Calculated properties

PBEsol predicts that the square-microfaceted, densely packed step (type A) on the (111) surface, terminated by Ti atoms, of cubic TiN (titanium mononitride) (space group Fm-3m) ((113) vicinal model, 4.3 Å terrace width, non-reconstructed one-layer step, energetically preferred edge termination in PBEsol halfway between the chemical potential limits, 3-coordinate N as its lowest-coordinated atom, nitrogen surplus of 1.3 atoms per edge repeat referenced to crystal and terraces) (remark: such dipoles came out smaller than the few measured ones) has a dipole moment per step-edge period μ_step (positive for a work function decrease) of 0.069 D. PBEsol on HSE06 geometries predicts that Mg substituting for In next to Zr substituting for In in c-indium sesquioxide (charge +1, spin 1/2, on the In site with 6 O at a mean 2.18 Å and the In site with 6 O at a mean 2.19 Å, about C1 symmetry, nucleus: In with 6 O at 2.12 to 2.29 Å, 2.29 Å from the atom with the most spin) has a quadrupolar coupling constant C_Q of ¹¹⁵In of 152 MHz and a Voronoi spin population of the atom of -0.004 electrons. r2SCAN+rVV10//rev-vdW-DF2 gives solid Fe(C9H14P)(C5H5) (C9H14P has SMILES CC(C)(C)[PH+]=C1C=CC=C1) (molecular crystal, space group P212121, 4 formula units per primitive cell) (remark: the same calculation in rev-vdW-DF2 missed its lab check on differences between like compounds; melting and decomposition are ignored) a log₁₀[p_vap(25 °C)/Pa] of -1.8, a log₁₀[p_vap(50 °C)/Pa] of -0.3, a log₁₀[p_vap(100 °C)/Pa] of 2.0, a log₁₀[p_vap(150 °C)/Pa] of 3.7 and a T_sub at a vapor pressure of 1 Torr of 377 K. HSE06 gives C substituting for O next to Ta substituting for Hf in m-hafnium dioxide (charge 0, spin 1/2, on the O site with 4 Hf at a mean 2.20 Å, about C1 symmetry, nucleus: C with 1 Ta at 2.03 Å and 3 Hf at 2.25 to 2.34 Å, part of the defect and with the most spin) (remark: this charge is never the stable one) a ¹³C isotropic hyperfine parameter a_iso of 29.2 MHz, a b(¹³C) (where A∥ = a + 2b) of 57.6 MHz, a Voronoi spin population of the atom of 0.692 electrons, a l = 0 projected spin population in the atom's PAW sphere of 0.016 electrons and a p-projected spin magnetization within the atom's PAW sphere of 0.337 electrons. RPBE at r2SCAN's lattice predicts that a vacancy on the Sb sublattice next to a H interstitial in GaSb (gallium(III) antimonide) (+2 charge state, C_3v configuration) has a length of the H–Ga bond at the defect center in a supercell of 64 lattice sites with single-k-point sampling of 1.607 angstrom. r2SCAN predicts that an O vacancy holding one H in amorphous In-Ga-Zn oxide (In:Ga:Zn = 10:1:1) (charge -1, with H bonded to In at 1.74 Å, and 2.71 Å from the nearest O) (remark: a learned potential made the glass; this method's wavenumbers just missed their lab check) has an ω_max of H (harmonic) of 1722 cm⁻¹ and a Bader atomic charge of H of -0.36 e. r2SCAN ΔSCF gives a Zn atom (neighbours O at 1.86, 2.07 and 2.14 Å; H at 1.61 Å; nearest metal Ga at 2.77 Å; 1.61 Å from the defect) at interstitial H (charge -1; as H on metal; nearest metals Zn at 1.6 Å, Zn at 1.8 Å, Zn at 3.1 Å, Zn at 3.2 Å and Ga at 3.3 Å) in amorphous Ga-Zn oxide (Ga:Zn = 1:5) (remark: not checked against measurements; a learned potential made the glass; usually not the lowest form at this charge; without the cell's charged background, about 0.2 eV higher per unit of positive charge) a Zn 2p core-level shift (CLS) from the mean Zn binding energy in the pristine film of -0.11 eV. CCSD(T)//ωB97X-D3(BJ) gives the gas-phase dissociative ionization e⁻ + Fe(CO)2(NO) → Fe(CO)(NO) + CO⁺ + 2 e⁻ (remark: not checked against measurements; some of this molecule's thresholds have a large triples correction) a thermochemical threshold at 0 K of 15.37 eV. harmonic transition-state theory on r2SCAN+rVV10//rev-vdW-DF2 gives Co(CO)3* → Co(CO)2* + CO* on Si-terminated CoSi2(111) (remark: the same calculation in rev-vdW-DF2 missed its lab check on barriers; the barrier may be far too high, as the top wasn't joined to the reactant; no saddle, as the path falls straight to the products) a log10 k_f(200 °C) in s⁻¹ of 10.1, a log10 k_f(300 °C) in s⁻¹ of 10.5, a log10 k_f(400 °C) in s⁻¹ of 10.8 and a lg(k_rev/s⁻¹) at 300 °C, site-normalised, unit coverages of -1.2. HSE06 on r2SCAN geometries predicts that an In atom (bonded to 5 O; 3.79 Å from the defect) at an O vacancy holding one H (charge +1; as H on metal; the missing O was bonded to 3 In; nearest metals In at 2.0 Å, In at 2.3 Å, In at 2.3 Å, Zn at 3.0 Å and In at 3.4 Å) in amorphous In-Zn-O with In:Zn = 5:1 (remark: such values missed their lab check, which had only other elements; a learned potential made the glass) has a nuclear quadrupole interaction constant C_Q(¹¹⁵In) of 142 MHz. LDA predicts that antipolar orthorhombic (Pbca) HfO2 with La on 12.5% of the cation sites and compensating vacancies on 3.12% of the O sites, with the dopants filling adjacent cation planes in turn, normal to the polar phase's a axis (no external stress, supercell composition Hf28La4O62) (remark: not checked against measurements) has a total energy difference with respect to the polar Pca2_1 polymorph of -18.3 meV per formula unit. r2SCAN ΔSCF on r2SCAN+rVV10 geometries predicts that a surface O atom (bonded to 3 La, and to Al of the adsorbate; 0.7 Å below the adsorbate-free surface's top heavy atom) beside the adsorbed product of the step O-H* + AlMe2Cl → O-AlMeCl* + CH4 on hydroxylated hexagonal La2O3(0001) surface at a coverage of 10.0 OH nm⁻² (0.83 nm⁻² coverage) (remark: its lab check passed, but had no case like this; one of several forms of this termination; the surface is metastable, as it has a lower form; the substrate's O line converged slowly; the product may have lower forms) has an initial-state O 1s chemical shift referenced to the substrate signal of 0.19 eV. TASK predicts that a Si vacancy near the interface of nitrided SiO2 on Si(110) (2.7 Å from interface 1 into the Si, bonded to 4 Si atoms) (remark: one site in one model; a nearby site is lower; a lower state of another sort isn't counted; the defect moves or rebonds away from this site; includes a wider rearrangement of the stack; its rebonding leaves an atom further out short of a bond; not converged with the cell's size; the same calculation in HSE06 missed its lab check) has a (+1/0) charge transition level above the Si VBM of 0.07 eV. r2SCAN+rVV10 gives a Sn atom (in C6H18N3Sn; bonded to 3 N, and to 2 N of the surface) of the adsorbed product of the step N-H* + Sn(NMe2)4 → N-Sn(NMe2)3* + HNMe2 on AlN(10-10) fully covered with Al-NH2 and N-H groups (one NH2 per top Al, one H per top N) (1.08 nm⁻² coverage) (remark: the product may have lower forms) a length of the shortest tin–nitrogen bond of 2.06 angstrom, a longest Sn–N bond of 2.11 angstrom, a smallest r(Sn–N) to a substrate atom of 2.06 angstrom, a Sn-N bond length to surface (max) of 2.42 angstrom and a height above the topmost non-hydrogen atom of the adsorbate-free surface of 1.5 angstrom. DD-PBE0 on r2SCAN geometries predicts that Ta interstitial in a-Si3N4 (q = +2 e, Fermi level in mid-gap, arithmetic mean over the global-minimum sites of the cells) (remark: not checked against measurements; a learned potential made the glass; the guest binds to a flaw of the glass in some cells) has an insertion energy relative to an isolated Ta atom of -5.90 eV. HSE06 gives Be on a lattice site next to Si on a lattice site in cubic diamond (carbon) (charge -1, spin 1/2, about C3v symmetry, nucleus: Si with 3 C at 1.75 Å and 1 Be at 1.86 Å, part of the defect and with the most spin) (remark: the isotropic part lacks core polarization) a ²⁹Si HFC A_xx (principal value of smallest magnitude) of -534 MHz, an intermediate-magnitude principal value of the ²⁹Si hyperfine tensor of -534 MHz and a largest-magnitude principal component of A(²⁹Si) of -717 MHz. r2SCAN+rVV10 predicts that the band of the O-H stretch of hydrogen-bonded OH bonded to Ga and In (one mode per cell) at the reacting site after the step O-SiH3* + H2O → O-SiH2(OH)* + H2 (earlier: SiH3(NiPr2) binds at O-H and loses NiPr2 as HNiPr2) on a-InGaZnO4 surface at a coverage of 6.9 OH/nm² (cell area 1.2 nm²) (remark: one small patch, and a learned potential made the glass; the product may have lower forms) has an average interatomic distance in the bonds that stretch of 0.990 angstrom, a Cartesian spring constant between the bonded atoms along the internuclear axis of 36.8 eV/Å² and a H···O hydrogen-bond length of 1.73 angstrom. HSE06 ΔSCF on r2SCAN geometries predicts that the O atom (of those within 4 Å) whose 1s level changes most at an O vacancy (charge 0) in amorphous In-Zn oxide (In:Zn = 2:1) (remark: not checked against measurements; a learned potential made the glass; some sites may ionize in a larger cell; some sites aren't minima in HSE06; some sites include a lasting rearrangement of the glass) has an O 1s core-level shift (CLS) averaged over the 5 sites with 4 In as bonded neighbours and referenced to the mean O binding energy in the defect-free film of -0.09 eV. PBEsol predicts that the band of the scissor of BH2 bonded to B and N (2 modes per cell) at the reacting site after the step N-H* + B2H6 → N-B2H5* + H2 on β-Si3N4(0001) functionalized with NH2 at 6.0/nm² and NH at 6.0/nm² (cell area 1.5 nm²) (remark: such values missed their lab check in r2SCAN+rVV10; the product may have lower forms) has an intensity-weighted mean harmonic frequency of 1134 cm⁻¹. harmonic transition-state theory on RPBE//rev-vdW-DF2 gives the CHCHCCHCHCHCO* fragmentation step giving CHCHCHCCHCH* + CO* on an Rh(100) slab a log10 k_f(200 °C) in s⁻¹ of 7.0, a log10 k_f(300 °C) in s⁻¹ of 8.1, a log10 k_f(400 °C) in s⁻¹ of 9.0 and a lg(k_rev/s⁻¹) at 300 °C, site-normalised, unit coverages of 0.8. DD-PBE0 on HSE06 geometries predicts that Mg on Al's site next to N on O's site in α-Al2O3 (space group R-3c) (charge +3, spin 1/2, about C1 symmetry, nucleus: Al with 5 O at 1.73 to 1.92 Å, 2.34 Å from the atom with the most spin) has a ²⁷Al quadrupolar coupling constant of -5.48 MHz and a Voronoi spin population of the atom of 0.009 electrons. RPBE on r2SCAN geometries predicts that Ni migration by the vacancy mechanism in TiSi2 (space group Cmcm) (on Ti's site, paired with a vacancy of Ti, axes a < c < b) (remark: not checked against measurements; activation energies built on it missed their lab check) has an energy barrier for migration parallel to [100] of 3.50 eV, an upper-bound migration barrier for diffusion in the (010) plane of 3.90 eV, an E_m (3D), upper bound of 5.38 eV and a highest transition-state energy among the impurity hops, referenced to the ground-state impurity–vacancy complex of 3.55 eV. RPBE//r2SCAN+rVV10 predicts that the reaction O-H* + O-AlCl2* → (O)2AlCl* + HCl (later ligand exchange; following O-H* + AlCl3 → O-AlCl2* + HCl; the grafted Al is bonded to one O and two OH of the surface) on amorphous Ta2O5 with 4.7 OH per nm² (1.27 nm² cell) (remark: not checked against measurements; one patch of a glass that a learned potential made) has a reaction energy ΔE_r to the isolated products of 0.92 eV, a reaction energy to the adsorbed products, before desorption of 0.87 eV and an E_des of the gaseous product of 0.05 eV. LC-ωPBE-D3(BJ)/SMD//B3LYP-D4 gives breaking of the Si–N bond in the SiCN model compound Si(CH3)2(NH2)-NHSiH3 by HF combined with HCl under aqueous conditions (associative route in 1 M pre-associated etchant with 3 extra explicit solvent waters) (remark: this method missed its lab check) a relative Gibbs energy of the pre-reactive complex (25 °C, separated reactants as zero) of -45.9 kJ/mol, a G(TS1) − ΣG(isolated reactants) at 25 °C (Si–F bond formation and 3 H transfers) of -9.3 kJ/mol, a ΔG of the first intermediate (adduct) vs. separated reactants at 25 °C of -36.3 kJ/mol, a ΔG(IM2) relative to isolated reactants (adduct, T = 25 °C) of -74.5 kJ/mol and a relative Gibbs energy of the post-reaction complex (25 °C, separated reactants as zero) of -96.6 kJ/mol.